Within DFT (r2SCAN), the (11-20) face of rhombohedral In3Te2 (space group R-3m) (t_film = 6.5 Å) is found to have a work function φ of 4.26 eV.
The (110) surface of Sc3Zr (space group P4/mmm) (6.8 Å film) was studied in r2SCAN+SOC, where its work function φ equals 3.05 eV.
Within BEEF-vdW, the (0 1 0) face of orthorhombic Sc5SbSe4 (space group Immm) (t_film = 9.7 Å) is found to have a work function φ of 3.41 eV.
The (11-20) face of hexagonal Zr2Se (space group P63/mmc) (t_film = 6.9 Å) was studied in r2SCAN+SOC, where its work function φ equals 3.55 eV.
Within DFT (PBEsol), the (0 1 0) face of orthorhombic Hf3Pd2NiGaAl2 (space group Amm2) (t_film = 6.1 Å) is found to have a work function φ of 4.08 eV.
A sheet of TaSiTe (space group P4/nmm) (3 layers) was studied in r2SCAN+rVV10, where its work function φ equals 4.30 eV.
Within rev-vdW-DF2, the (010) surface of Hf2Mo3Si4 (space group P21/c) (6.7 Å film) is found to have a work function φ of 4.12 eV.
The (0 1 0) face of monoclinic WGeAs (space group C2/m) (t_film = 6.5 Å) was studied in DFT (r2SCAN), where its work function φ equals 4.90 eV.